We ran r2SCAN meta-GGA on CaAuIn2 in Cmcm and found that its average vibrational frequency of the calcium atoms is 148 cm^-1, its average vibrational frequency of the gold atoms is 77 cm^-1 and its average vibrational frequency of the indium atoms is 105 cm^-1.
When hexagonal CaMgSn in P-62m is calculated with r2SCAN meta-GGA, the phonon band center is 151 cm^-1, the ΘD from the first moment of the phonon DOS is 290 K, the largest phonon DOS gap is 8 cm^-1, the zero-point energy correction is 28.1 meV/atom and the specific heat capacity at constant volume cV (T = 298 K) is 0.389 J/g·K.
We ran r2SCAN+U on rhombohedral Ba3Mn2IrO9 in R-3m and found that its average vibrational frequency of the barium atoms is 99 cm^-1, its average vibrational frequency of the manganese atoms is 308 cm^-1, its average vibrational frequency of the iridium atoms is 179 cm^-1 and its average vibrational frequency of the oxygen atoms is 396 cm^-1.
When tetragonal SnSi2As4 in P-42m is calculated with r2SCAN meta-GGA, the average vibrational frequency of the tin atoms is 134 cm^-1, the average vibrational frequency of the silicon atoms is 311 cm^-1 and the average vibrational frequency of the arsenic atoms is 159 cm^-1.
When Ba2TaN3 in C2/c is calculated with r2SCAN meta-GGA, the average vibrational frequency of the barium atoms is 94 cm^-1, the average vibrational frequency of the tantalum atoms is 187 cm^-1 and the average vibrational frequency of the nitrogen atoms is 431 cm^-1.
When Ta4NiP in P4/mcc is calculated with r2SCAN meta-GGA, the average vibrational frequency of the tantalum atoms is 131 cm^-1, the average vibrational frequency of the nickel atoms is 250 cm^-1 and the average vibrational frequency of the phosphorus atoms is 329 cm^-1.
We ran r2SCAN meta-GGA on orthorhombic CaGaO(BO3) in Ccc2 and found that its average vibrational frequency of the calcium atoms is 218 cm^-1, its average vibrational frequency of the gallium atoms is 255 cm^-1, its average vibrational frequency of the boron atoms is 899 cm^-1 and its average vibrational frequency of the oxygen atoms is 489 cm^-1.
When AgScZrS4 in Imma is calculated with r2SCAN meta-GGA, the average vibrational frequency of the silver atoms is 84 cm^-1, the average vibrational frequency of the scandium atoms is 202 cm^-1, the average vibrational frequency of the zirconium atoms is 146 cm^-1 and the average vibrational frequency of the sulfur atoms is 245 cm^-1.